{"formula": "B2 Ca1 S4", "sg": "Pbcn, #60", "case": "at 300 K", "xc": "r2SCAN", "lattice thermal conductivity within one 100 nm grain (b) [W/(m K)]": 3.1, "lattice thermal conductivity within one 100 nm grain (c) [W/(m K)]": 0.73}